When the reaction SbH3(g) → SbH2* + H* (dissociative adsorption) at the two atoms of one dimer (bare Ge and bare Ge) on otherwise H-covered Ge(001)-2×1 (2.56 nm² cell) is calculated with rev-vdW-DF2//r²SCAN+rVV10 (remark: not checked against measurements), the ΔE_ads before reaction (negative if bound) is -0.62 eV and the ΔE_rxn from the separated reactants to the product is -1.73 eV.
When perovskite CaTiO3 with 3 Y for Ca and 3 Al for Ti in 8 formula units (one quasi-random cell, stress-free, space group P1, pseudocubic axes a ≤ b ≤ c) is calculated with PBEsol (remark: not checked against measurements; the perovskite cell's tilts and polarity may come from its cation order), the average cation–anion–cation bond angle between linked octahedra is 152.7 deg and the maximum angular distortion of the unit cell from 90° is 1.4 deg.
When the reaction SiH4(g) + Cl* → H* + SiH3Cl(g) (exchange with a surface group; the two bonds swap partners) at a surface Si atom that is rebonded to a step on chlorine-covered silicon (001)-2×1 surface containing rebonded SB steps (4.73 nm² surface cell) is calculated with transition-state theory on ωB97M-V//r²SCAN+rVV10 with a CCSD(T) cluster correction (remark: not checked against measurements), the log10(k/s⁻¹) from the adsorbed state at 800 °C is 3.5.
When H3PO4-mediated Al–O bond scission in the Al2O3 model cluster Al(OH)F(H2O)-OAl(OH)2(H2O) in water (extra explicit waters: 3, etchant: 1 M, path: new group binds to the metal first) is calculated with r²SCAN-D4/SMD//B3LYP-D4 (remark: this method missed its lab check; the metal has fewer neighbors than in many solids, so may react far more easily than its film; the metal may hold too few waters; ωB97M-V's barriers on metals are below measured ones; forms with a further bridge, which can be much lower, were left out), the Gibbs free energy barrier at 25 °C (largest rise from the reactants or any preceding minimum) is 45.7 kJ/mol and the common logarithm of the transition-state theory (TST) rate per bond per second in 1 molar etchant at 25 °C is 4.8.
When WC (P-6m2) (WC-type, (0001)[1-100] shear, other stress components relaxed) is calculated with r2SCAN, the shear-induced dilatation at 1.4% shear strain is 0.0 %, the shear-induced dilatation at 3.5% shear strain is 0.1 %, the shear-induced dilatation at 7% shear strain is 0.4 %, the shear-induced dilatation at 10.5% shear strain is 0.8 %, the shear-induced dilatation at 12.2% shear strain is 1.1 % and the shear-induced dilatation at 14% shear strain is 1.4 %.
When Ru migration by the vacancy mechanism in ZrN (Fm-3m) (on N's site, paired with a vacancy of N) is calculated with r2SCAN, the Q_B(Ru, TS) from Bader charge analysis is -1.52 e, the μ(Ru) at the transition state is 0.0 Bohr magnetons, the defect relaxation volume in the saddle-point configuration is 21.9 Å^3, the closest Ru-N contact in the saddle-point configuration is 2.08 Å and the closest Ru-Zr contact in the saddle-point configuration is 2.41 Å.
When an individual Co ad-atom on Co(0001) whose topmost layer has one in four atoms replaced by Cu is calculated with transition-state theory on r²SCAN+rVV10 with RPBE's prefactor (remark: not checked against measurements; the added element's arrangement is assumed), the hopping rate per path in the easiest direction at 25 °C is 29000 s⁻¹, the hopping rate per path in the easiest direction at 100 °C is 1.2e+06 s⁻¹, the hopping rate per path in the easiest direction at 250 °C is 7.8e+07 s⁻¹ and the hopping rate per path in the easiest direction at 400 °C is 8e+08 s⁻¹.
When Ca:HfO2 in the antipolar Pbca phase, 3.12 cation% Ca, with compensating V_O on 1.56% of O sites (ε_xx = ε_yy = -3% referred to the polar phase's (001) plane, this phase's own lowest-energy orientation, one SQS realization, Hf31CaO63) is calculated with r²SCAN+rVV10, the average Bader charge of Ca is 1.57 e, the average Bader charge of Hf is 2.72 e and the average Bader charge of O is -1.36 e.
We ran PBEsol on monoclinic Hf0.5Zr0.5O2, space group P21/c, doped with calcium (3.12% of cation sites) and containing 1.56% compensating oxygen vacancies (ε_xx = ε_yy = -3% referred to the polar phase's (001) plane, this phase's own lowest-energy orientation, one SQS realization, Zr16Hf15CaO63) (remark: not checked against measurements) and found that its total energy difference with respect to the Pca2_1 ferroelectric film is -35.1 meV per formula unit.
When the gas-phase reaction Sc(SMe)3 → Sc(SMe)2 + SMe is calculated with PBE0-D3(BJ) (remark: not checked against measurements), the bond dissociation energy at 298 K (as an enthalpy) is 361.7 kJ/mol and the reaction entropy at 298 K and 1 bar is 159 J/(mol K).
We ran binary-encounter-Bethe (BEB) theory on Hartree-Fock orbitals with an ωB97M-V threshold on gaseous GeF(dmamp) (name: (1-dimethylamino-2-methyl-2-propoxo)fluorogermanium) (remark: not checked against measurements) and found that its electron-impact ionisation rate coefficient for Maxwellian electrons at kT = 2 eV is 4.3e-16 m³/s, its electron-impact ionisation rate coefficient for Maxwellian electrons at kT = 3 eV is 3.4e-15 m³/s, its electron-impact ionisation rate coefficient for Maxwellian electrons at kT = 5 eV is 2.3e-14 m³/s and its electron-impact ionisation rate coefficient for Maxwellian electrons at kT = 10 eV is 1.3e-13 m³/s.
When SiCl4 on clean NiSi(010) (Pnma setting, b the shortest axis) (undissociated, 0.89 molecules/nm²) is calculated with r²SCAN+rVV10 (remark: the thin slab distorts; the surface is metastable, as it has a lower form; at best metastable, as a reacted form is lower in r2SCAN+rVV10), the minimum Si_ads–Si_surf bond length is 2.40 Å, the closest bonding distance of adsorbate Cl to surface Si is 2.36 Å, the closest bonding distance of adsorbate Cl to surface Ni is 2.33 Å and the maximum adsorption-induced Si–Cl bond length change is 0.356 Å.